First-principles data

Formula; Space group; System; Method; Remark; A_iso(¹⁷⁷Hf) [MHz]; Dipolar ¹⁷⁷Hf hyperfine coupling constant T (A∥ = a_iso + 2T) [MHz]
monoclinic hafnium dioxide; P21/c; scandium dopant on a hafnium site complexed with a fluorine dopant on an oxygen site (Sc_Hf–F_O), charge +1, spin 1/2, on the O site with 3 Hf at a mean 2.08 Å, about C1 symmetry, nucleus: Hf with 7 O at 2.04 to 2.23 Å, 2.17 Å from the atom with the most spin; HSE06; the isotropic part lacks core polarization; -17.5; -0.81
ordered Hf0.5Zr0.5O2; Pc; lanthanum dopant on a hafnium site complexed with an aluminum dopant on a zirconium site (La_Hf–Al_Zr), polar orthorhombic phase, Hf and Zr in alternate (001) planes, charge -1, spin 1/2, about C1 symmetry, nucleus: Hf with 7 O at 2.05 to 2.20 Å, 3.27 Å from the atom with the most spin; HSE06; "this charge is never the stable one; the isotropic part lacks core polarization"; -9.50; -0.36
monoclinic zirconium oxide; -; nitrogen dopant on an oxygen site complexed with a hafnium dopant on a zirconium site (N_O–Hf_Zr), charge +2, spin 1/2, on the O site with 3 Zr at a mean 2.09 Å, about C1 symmetry, nucleus: Hf with 6 O at 2.06 to 2.25 Å and 1 N at 2.24 Å, part of the defect, 2.24 Å from the atom with the most spin; r²SCAN on HSE06 geometries; the isotropic part lacks core polarization; -17.7; -0.88
hafnium orthosilicate (HfSiO4); I41/amd; nitrogen dopant on an oxygen site complexed with an aluminum dopant on a silicon site (N_O–Al_Si), charge +1, spin 1/2, about C1 symmetry, nucleus: Hf with 7 O at 2.01 to 2.43 Å and 1 N at 2.15 Å, 2.15 Å from the atom with the most spin; r²SCAN on HSE06 geometries; "this charge is never the stable one; the isotropic part lacks core polarization"; -16.3; -0.73
aluminum nitride (AlN); -; zirconium dopant on an aluminum site complexed with a hafnium dopant on an aluminum site (Zr_Al–Hf_Al), charge -1, spin 1/2, about Cs symmetry, nucleus: Hf with 5 N at 2.08 to 2.86 Å, part of the defect, 2.78 Å from the atom with the most spin; HSE06; "hardly checked against measurements for such a metal; the isotropic part lacks core polarization"; 36.6; 13.5
cubic Y2O3; Ia-3; Ca on Y's site next to Hf on Y's site, charge -1, spin 1/2, on the Y site with 6 O at a mean 2.28 Å and the Y site with 6 O at a mean 2.28 Å, about C1 symmetry, nucleus: Hf with 6 O at 2.06 to 2.20 Å, part of the defect, 3.53 Å from the atom with the most spin; PBEsol on HSE06 geometries; "hardly checked against measurements for such a metal; the isotropic part lacks core polarization"; 15.6; 0.13
corundum (aluminium oxide); -; hafnium dopant on an aluminum site complexed with a hafnium dopant on an aluminum site (Hf_Al–Hf_Al), charge +1, spin 1/2, about D3 symmetry, nucleus: Hf with 6 O at 2.01 to 2.15 Å, part of the defect and with the most spin, mean of 2 alike; r²SCAN on HSE06 geometries; "hardly checked against measurements for such a metal; the orbital term is left out, and may be large; the isotropic part lacks core polarization"; 21.3; 3.75